DFT results

## triclinic Np2AgTl2Se6 (#2)
r2SCAN+rVV10 results
volume: 29.9 Å^3/atom

## K3BaCe2O6 (C2/m)
r2SCAN+U results
μ_0M: 0.053 T
spin polarization at E_F: 100 %

## monoclinic NiLi5Si2O8 (#5)
r2SCAN+U results
μ_0M: 0.21 T

## rhombohedral SnInCl3 (#148)
r2SCAN+rVV10 results
5s orbital population per In atom (occupied states): 1.8
centroid of the occupied In 5s PDOS (E_VBM = 0): -2.19 eV
5p orbital population per In atom (occupied states): 0.9
5s orbital population per Sn atom (occupied states): 1.9
centroid of the occupied Sn 5s PDOS (E_VBM = 0): -4.98 eV
5p orbital population per Sn atom (occupied states): 1.4

## orthorhombic Al4AuSr (#63)
r²SCAN results
imaginary part of the interband dielectric function at 3 eV: 16
imaginary part of the interband dielectric function at 5 eV: 4.9

## Ni6PdO8 (Fm-3m)
r2SCAN+U results
splitting between the top valence band and the next same-spin band: 0.00 eV

## monoclinic GaCoCe (#12)
r²SCAN results
L*: 76
CIELAB a*: -1
CIELAB b* (+ yellow, − blue): 3
C* value in CIELAB color space: 3

## rhombohedral Co(OH)F (cobalt hydroxide fluoride) (#160)
r2SCAN+U+rVV10 results
calculated minimum direct band gap: 3.40 eV